When crystalline ReTa on amorphous Al2O3 with 4.5 O/nm² between them is calculated with r²SCAN (remark: a learned potential made the glass), the metal work function after separation from the dielectric is 5.131 eV and the work of separation with slabs frozen at the interface geometry is 2.482 J/m².
When a W3Pd/a-ZrO2 gate stack is calculated with r²SCAN (remark: a learned potential made the glass), the metal work function after separation from the dielectric is 4.369 eV and the work of separation with slabs frozen at the interface geometry is 2.425 J/m².
We ran r²SCAN on a crystalline NbZn/a-ZrO2 gate stack, interfacial oxygen 7 nm⁻² (remark: a learned potential made the glass) and found that its metal work function after separation from the dielectric is 4.694 eV and its work of separation with slabs frozen at the interface geometry is 3.037 J/m².
When a crystalline RuW/a-Al2O3 gate stack is calculated with r²SCAN (remark: a learned potential made the glass), the metal work function after separation from the dielectric is 4.837 eV and the work of separation with slabs frozen at the interface geometry is 2.097 J/m².
We ran r²SCAN on a crystalline Nb3ZrN4/a-ZrO2 gate stack (remark: a learned potential made the glass) and found that its metal work function after separation from the dielectric is 2.599 eV and its work of separation with slabs frozen at the interface geometry is 2.465 J/m².
When a crystalline Nb3Ti/a-ZrO2 gate stack, interfacial oxygen 7 nm⁻² is calculated with r²SCAN (remark: a learned potential made the glass), the metal work function after separation from the dielectric is 4.700 eV and the work of separation with slabs frozen at the interface geometry is 2.697 J/m².
We ran r²SCAN on a CrTc/a-ZrO2 gate stack (remark: a learned potential made the glass) and found that its metal work function after separation from the dielectric is 4.201 eV and its work of separation with slabs frozen at the interface geometry is 2.792 J/m².
We ran r²SCAN on largely disordered Sr3Rh on amorphous HfO2 with 7 O/nm² between them (remark: a learned potential made the glass) and found that its metal work function after separation from the dielectric is 2.876 eV.
We ran r²SCAN on a crystalline Zr3HfC4/a-HfSiO4 gate stack, interfacial oxygen 2 nm⁻² (remark: a learned potential made the glass) and found that its metal work function after separation from the dielectric is 4.442 eV and its work of separation with slabs frozen at the interface geometry is 2.513 J/m².
When a crystalline Mo3Os/a-HfO2 gate stack, interfacial oxygen 4.5 nm⁻² is calculated with r²SCAN (remark: a learned potential made the glass), the metal work function after separation from the dielectric is 5.227 eV and the work of separation with slabs frozen at the interface geometry is 2.607 J/m².
We ran r²SCAN on a largely disordered Zr3Ru/a-HfO2 gate stack, interfacial oxygen 7 nm⁻² (remark: a learned potential made the glass) and found that its metal work function after separation from the dielectric is 3.731 eV.
We ran r²SCAN on Hf3Re on amorphous Al2O3 (remark: a learned potential made the glass) and found that its metal work function after separation from the dielectric is 3.400 eV and its work of separation with slabs frozen at the interface geometry is 3.433 J/m².
When Ga3Ir on amorphous ZrO2 is calculated with r²SCAN (remark: a learned potential made the glass), the metal work function after separation from the dielectric is 4.179 eV and the work of separation with slabs frozen at the interface geometry is 0.823 J/m².
When an Ag3Zr/a-Al2O3 gate stack is calculated with r²SCAN (remark: a learned potential made the glass), the metal work function after separation from the dielectric is 3.778 eV and the work of separation with slabs frozen at the interface geometry is 1.199 J/m².
We ran r²SCAN on crystalline W3AlN4 on amorphous HfO2 with 7 O/nm² between them (remark: a learned potential made the glass) and found that its metal work function after separation from the dielectric is 5.926 eV.
We ran r²SCAN on largely disordered LuNb on amorphous Al2O3 with 4.5 O/nm² between them (remark: a learned potential made the glass) and found that its metal work function after separation from the dielectric is 3.240 eV.